YMn2P2 (space group I4/mmm, no. 139); DFT (r2SCAN); largest atomic moment: 2.89 μB; magnetisation: 0.00 T; size of the spin polarisation at Fermi level: 0.0 %; lead of parallel spins over the best other order: -16.9 meV per magnetic atom
Ba2Mn2SbAs3 (space group Imm2, no. 44); r2SCAN+rVV10; largest atomic moment: 3.98 μB; magnetisation: 0.00 T; lead of parallel spins over the best other order: -431 meV per magnetic atom
CsMnO2 (space group I-42d, no. 122); r2SCAN+U; largest atomic moment: 3.38 μB; magnetisation: 0.62 T; size of the spin polarisation at Fermi level: 100 %; lead of parallel spins over the best other order: 74 meV per magnetic atom
BaFe2Ti2O8 (space group C2/m, no. 12); r2SCAN+U; largest atomic moment: 3.96 μB; magnetisation: 0.00 T; lead of parallel spins over the best other order: -92 meV per magnetic atom